When Cu3Al (021) [Pmmn] on a Si3N4 (10-10) [P6_3/m] substrate is calculated with r2SCAN+rVV10 with HSE06 band edges (remark: this method failed a lab check: a barrier's change between two metals on one substrate), the n-type Schottky barrier height is 3.63 eV and the p-type Schottky barrier height is 2.16 eV.
When the Rh (111)–rutile-structured MgF2 (110) interface is calculated with r2SCAN+rVV10 with HSE06 band edges, the n-type Schottky barrier height is 3.36 eV.